According to DFT-r2SCAN, Au3LiNa2 (P6_3/mmc) has a G of 24.2 GPa, a Young's modulus E of 63.6 GPa, a negative ratio of transverse to axial strain of 0.31, a ρ of 9.28 g/cm^3, a bulk modulus of 53.7 GPa and an A_U of 0.91.

At the r2SCAN+rVV10 level, C20H20Cl2N4PtS4 (P-1) shows a G of 4.2 GPa, a Young's modulus E of 11.3 GPa, a negative ratio of transverse to axial strain of 0.34, a ρ of 1.99 g/cm^3, a bulk modulus of 11.4 GPa and an A_U of 6.9.

According to DFT-r2SCAN, Ga7Mg (Fm-3m) has a G of 10.5 GPa, a Young's modulus E of 29.6 GPa, a negative ratio of transverse to axial strain of 0.41, a ρ of 5.95 g/cm^3, a bulk modulus of 56.7 GPa and an A_U of 0.00.

At the DFT-r2SCAN level, IrRuScSi2 (I-4m2) shows a G of 92.9 GPa, a Young's modulus E of 239 GPa, a negative ratio of transverse to axial strain of 0.29, a ρ of 8.38 g/cm^3, a bulk modulus of 188 GPa and an A_U of 0.31.

At the DFT-r2SCAN level, B3V (Amm2) shows a G of 242 GPa, a Young's modulus E of 566 GPa, a negative ratio of transverse to axial strain of 0.17, a ρ of 4.63 g/cm^3, a bulk modulus of 284 GPa and an A_U of 0.08.

At the r2SCAN+rVV10 level, C2H12Cl2N8O10Sr (P-1) shows a G of 8.0 GPa, a Young's modulus E of 21.4 GPa, a negative ratio of transverse to axial strain of 0.34, a ρ of 2.17 g/cm^3, a bulk modulus of 21.6 GPa and an A_U of 0.83.

At the r2SCAN+rVV10 level, Ga2SSe2 (Imm2) shows a G of 24.3 GPa, a Young's modulus E of 60.1 GPa, a negative ratio of transverse to axial strain of 0.24, a ρ of 4.62 g/cm^3, a bulk modulus of 36.9 GPa and an A_U of 1.3.

At the DFT-r2SCAN level, Pt6RhRu (C2/m) shows a G of 94.5 GPa, a Young's modulus E of 253 GPa, a negative ratio of transverse to axial strain of 0.34, a ρ of 19.1 g/cm^3, a bulk modulus of 258 GPa and an A_U of 0.31.

At the DFT-r2SCAN level, CuO12Sr4W2Zn (P4/m) shows a G of 45.7 GPa, a Young's modulus E of 124 GPa, a negative ratio of transverse to axial strain of 0.36, a ρ of 6.95 g/cm^3, a bulk modulus of 147 GPa and an A_U of 1.1.

At the DFT-r2SCAN level, Ti3Nb2MoB4 (Amm2) shows a G of 168 GPa, a Young's modulus E of 404 GPa, a negative ratio of transverse to axial strain of 0.20, a ρ of 6.57 g/cm^3, a bulk modulus of 227 GPa and an A_U of 0.06.

At the DFT-r2SCAN level, RhZn3Zr4 (P4/mmm) shows a G of 38.6 GPa, a Young's modulus E of 105 GPa, a negative ratio of transverse to axial strain of 0.36, a ρ of 7.59 g/cm^3, a bulk modulus of 126 GPa and an A_U of 0.70.

According to DFT-r2SCAN, DyRhGe (Pnma) has a G of 59.2 GPa, a Young's modulus E of 154 GPa, a negative ratio of transverse to axial strain of 0.30, a ρ of 10.1 g/cm^3, a bulk modulus of 129 GPa and an A_U of 0.39.

According to DFT-r2SCAN, Be3O4Zn (I-42m) has a G of 115 GPa, a Young's modulus E of 289 GPa, a negative ratio of transverse to axial strain of 0.26, a ρ of 4.10 g/cm^3, a bulk modulus of 202 GPa and an A_U of 0.76.

According to r2SCAN+rVV10, BaS4SnZn (Fdd2) has a G of 18.9 GPa, a Young's modulus E of 48.7 GPa, a negative ratio of transverse to axial strain of 0.29, a ρ of 4.03 g/cm^3, a bulk modulus of 37.9 GPa and an A_U of 0.43. As measured, it has a density of 4.019 g/cm³ (orthorhombic, calculated from X-ray cell).

At the DFT-r2SCAN level, AsEuFZn (P4/nmm) shows a G of 34.5 GPa, a Young's modulus E of 87.3 GPa, a negative ratio of transverse to axial strain of 0.26, a ρ of 6.95 g/cm^3, a bulk modulus of 60.9 GPa and an A_U of 0.36.

According to r2SCAN+rVV10, BaGa2GeSe6 (P1) has a G of 16.2 GPa, a Young's modulus E of 41.9 GPa, a negative ratio of transverse to axial strain of 0.29, a ρ of 5.15 g/cm^3, a bulk modulus of 33.5 GPa and an A_U of 2.0. Experimentally, BaGa2GeSe6 (trigonal, R3) has a density of 5.201 g/cm³ (X-ray density).